Task: estimate the r2SCAN result for hexagonal Ag₂Al₃IrLu₃ (space group P6̄2m).
Answer: calculated bandgap energy 0.00 eV